Compound; Space group; Case; Method; Remark; Result
AlH2(acac) adsorbed on Al-terminated RuAl(100); -; acac: acetylacetonate; r²SCAN+rVV10//rev-vdW-DF2; the same calculation in rev-vdW-DF2 missed its lab check on binding energies; "harmonic free energy of adsorption at 10 Pa (200 °C) -1.47 eV; harmonic free energy of adsorption at 10 Pa (300 °C) -1.13 eV; harmonic free energy of adsorption at 10 Pa (400 °C) -0.80 eV"
gas-phase reaction Co(acac)(C4H6) → Co(acac) + butadiene; -; C4H6: butadiene, acac: acetylacetonato; a collision-limit estimate on ωB97M-V//PBE0-D3(BJ); "not checked against measurements; unsure, as CCSD(T) disagrees; spin-contaminated; a ground state's spin is unsure"; "log10 of an upper bound on the high-pressure rate constant in s⁻¹ (200 °C) -1.1; log10 of an upper bound on the high-pressure rate constant in s⁻¹ (300 °C) 2.5; log10 of an upper bound on the high-pressure rate constant in s⁻¹ (400 °C) 5.0"
monoclinic HfO2; -; sodium substituting for hafnium (Na_Hf), total spin moment of 3 μB in the +2 charge state and 2 μB in the +1 charge state; DD-r²SCAN; "the spin is unsure; the same atoms are lower as another defect; such values missed their lab check"; vertical emission energy if radiative (electron capture at charge +2) 4.25 eV
molybdenum vacancy in free-standing single-layer 2H-MoTe2; -; -; DFT-HSE06; "may be a broken-symmetry spin state; such sites, shapes and spins missed their lab check"; net spin moment (charge -1) 1 μB
bond scission of adsorbed CFCOH that gives CFCO* and H* on ruthenium (0001); -; -; r²SCAN+rVV10//rev-vdW-DF2; not checked against measurements; reaction energy (each species adsorbed separately) -0.36 eV
amorphous InGaZnO_x (In/Ga/Zn molar ratio 1/3/2); -; "O atom (bonded to 1 In and 2 Ga; 3.45 Å from the defect) at an O vacancy (charge 0; the missing O was bonded to 1 In, 1 Ga and 1 Zn; nearest metals Ga at 1.4 Å, Zn at 1.6 Å, In at 2.4 Å, Ga at 3.1 Å and In at 3.4 Å)"; DFT-r2SCAN; "not checked against measurements; a learned potential made the glass; with the core hole its sign may differ"; "initial-state O 1s binding-energy shift (relative to its element's mean in the defect-free film) -0.63 eV; initial-state O 1s binding-energy shift (relative to the same atom without the defect) -0.02 eV"
otherwise uncovered silicon (001) surface with 2×1 periodicity; -; "reaction CH3* → CH2* + H* (decomposition of an adsorbed fragment; the group's H moves to a surface Si atom that is two bonds from its site, and its C atom bonds to a surface Si atom that is bonded to its site) at the two atoms of one dimer (Si-CH3 and Si-H), 2.36 nm² supercell"; rev-vdW-DF2//r²SCAN+rVV10; "r2SCAN+rVV10 missed its lab check on barriers; a bare dimer is flat rather than buckled in some state; a state with two lone dangling bonds may have a lower, spin-polarized form"; "activation barrier 2.11 eV; reverse barrier 1.54 eV"
bare TiN(100); -; "bis(ethylcyclopentadienyl)ruthenium adsorbed on a full inhibitor layer of acetylacetone (enol) (bound by Hacac → C5H7O2* + ½ H2; 3.4 per nm²), 1.78 nm² cell"; optB88-vdW//r²SCAN+rVV10; "not checked against measurements; its electronic state is in doubt"; molecular adsorption energy (negative if bound) -0.78 eV
gas-phase ion-pair formation e⁻ + tmeda → (CH3)2NCHCH2N(CH3)2⁺ + H⁻ + e⁻; -; parent molecule: tetramethylethylenediamine; ωB97M-V//ωB97X-D3(BJ); not checked against measurements; thermochemical threshold energy at 0 K 8.12 eV
gas-phase dissociative ionization e⁻ + SiCpF → SiF + Cp⁺ + 2 e⁻; -; -; B2GP-PLYP-D3(BJ)//ωB97X-D3(BJ); not checked against measurements; thermochemical threshold energy at 0 K 11.49 eV
N(CH3)2-covered Al-terminated γ-TiAl(110); -; supercell area of 1.37 nm²; optB88-vdW//rev-vdW-DF2; not checked against measurements; "mean formation energy per adsorbate (0.7 per nm², against CH4(g), NH3(g) and H2(g)) 0.82 eV; mean formation energy per adsorbate (1.5 per nm², against CH4(g), NH3(g) and H2(g)) 0.83 eV; mean formation energy per adsorbate (2.2 per nm², against CH4(g), NH3(g) and H2(g)) 0.89 eV; mean formation energy per adsorbate (2.9 per nm², against CH4(g), NH3(g) and H2(g)) 0.92 eV; mean formation energy per adsorbate (3.7 per nm², against CH4(g), NH3(g) and H2(g)) 0.99 eV; mean formation energy per adsorbate (4.4 per nm², against CH4(g), NH3(g) and H2(g)) 1.06 eV"
aqueous Si-Cl bond hydrolysis in the halogen-etched Si model cluster Si(SiH3)3-Cl; -; pure water, 3 explicit water molecules added, via the associative pathway; ωB97M-V/SMD//B3LYP-D4; this method missed its lab check; "electronic energy of the reactant complex relative to the separated reactants -29.1 kJ/mol; electronic energy of the intermediate relative to the separated reactants (adduct) -33.6 kJ/mol; electronic energy of the second transition state relative to the separated reactants (Si-Cl breaks and H transfer) -20.7 kJ/mol; electronic energy of the product complex relative to the separated reactants -35.5 kJ/mol"
Pt(MeCp)(CH3)3 adsorbed on Si-terminated PtSi(011) (axes b < a < c) precovered with 3.8 N(CH3)2 per nm²; -; supercell area of 1.58 nm²; rev-vdW-DF2; this method missed its lab check on clean surfaces; adsorption energy (negative if bound) -0.51 eV
wurtzite GaN with In on 33.3% of the cation sites; -; (0001) film at -1% biaxial strain, one quasi-random Ga32In16N48 cell; r²SCAN+rVV10; not checked against measurements; "static permittivity perpendicular to c (at fixed strain) 10.41; static permittivity along c (at fixed strain) 11.68"
F_i in a-In-Ga-Zn-O (In:Ga:Zn = 5:1:3); -; fluoride site in the -1 state, F bound to 3 In (2.16, 2.16, 2.40 Å), EF at the CB edge, vs. ½F2; DD-PBE0; "a learned potential made the glass; not checked against measurements; one site in one model; includes a lasting rearrangement of the glass"; formation energy (charge -1) -2.92 eV
Al(C2H5)2(CH3O) adsorbed on the Al-terminated Al3Ta(110) surface; -; -; rev-vdW-DF2; some starts fell apart, so it may be short-lived; "shortest bond from adsorbate Al to surface Al 2.65 Å; shortest bond from adsorbate Al to surface Ta 2.81 Å; shortest bond from adsorbate C to surface Al 2.15 Å; shortest bond from adsorbate O to surface Al 1.88 Å; longest Al-C bond length within the adsorbate 2.38 Å; C-C bond length within the adsorbate 1.53 Å"
4H-SiC; -; nitrogen interstitial defect (N_i), spin-polarized, total moment 1 μB at charge state 0 and 0 μB at charge state -1, not the lowest-energy structure but a metastable one at charge state 0; HISS; "one vibration describes it poorly; such barriers missed their lab check, and real ones can be far lower"; "classical capture barrier from the configuration-coordinate curves (electron capture at charge 0) 0.01 eV; Marcus capture barrier (electron capture at charge 0) 0.00 eV; classical capture barrier from the configuration-coordinate curves (hole capture at charge -1) 0.89 eV; Marcus capture barrier (hole capture at charge -1) 0.13 eV"
Al3Sc; Pm-3m; In migration by the vacancy mechanism, on Al's site, paired with a vacancy of Al; PBEsol on r²SCAN geometries; the same calculation in r2SCAN missed its lab check; activation energy of diffusion at a fixed vacancy concentration 0.88 eV
gas-phase reaction GaBr3 + H2O → GaBr2(OH) + HBr; -; -; ωB97M-V//PBE0-D3(BJ); not checked against measurements; "reaction enthalpy at 298 K 61.0 kJ/mol; Gibbs energy of reaction at 298 K and 1 bar 58 kJ/mol; Gibbs energy of reaction at 500 K and 1 bar 55 kJ/mol; Gibbs energy of reaction at 700 K and 1 bar 51 kJ/mol"
β-Si3N4; -; chromium substituting for silicon (Cr_Si); DFT-r2SCAN; -; "Bader charge of the Cr atom (defect charge +1) 1.87 e; Bader charge of the Cr atom (defect charge 0) 1.80 e; Bader charge of the Cr atom (defect charge -1) 1.65 e; Bader charge of the Cr atom (defect charge -2) 1.37 e"
zinc blende GaAs; F-43m, #216; gallium vacancy defect (v_Ga), charge -1, spin 1, about C3v symmetry, nucleus: Ga with 4 As at 2.46 to 2.48 Å, 2.46 Å from the atom with the most spin, mean of 6 alike; r²SCAN on HSE06 geometries; "probably depends on the cell's size; the isotropic part lacks core polarization; in a test radical the isotropic part was over 25% off the all-electron value"; "isotropic ⁶⁹Ga hyperfine coupling a -5.44 MHz; axial ⁶⁹Ga hyperfine coupling b (A∥ = a + 2b) 3.65 MHz"
As2Se3; C2/m; B on As's site, on the 4i site with 6 Se neighbours at a mean 2.69 Å; r²SCAN+rVV10 with HSE06 band edges; "a charge may not be stable; this method missed its lab check"; "transition level above valence band (0/-2) 0.82 eV; transition level below conduction band (0/-2) 0.24 eV"
clean Ir(111); -; "I atom (bonded to 3 Ir of the surface; one of 2 alike) of reacted TiI4 (split into I2Ti (on Ir) and 2 × I (on Ir)), coverage = 0.98/nm2"; r²SCAN ΔSCF on r²SCAN+rVV10 geometries; "its lab check passed, but had no case like this; other products may be lower"; core-level I 3d5/2 binding energy (from the Fermi level, calibrated to one measured line) 619.76 eV
AlH(AsH3) → AlH + AsH3 (gas phase); -; -; CCSD(T)//ωB97X-D3(BJ); "not checked against measurements; the neutral has a lower form"; bond dissociation energy at 0 K 0.15 eV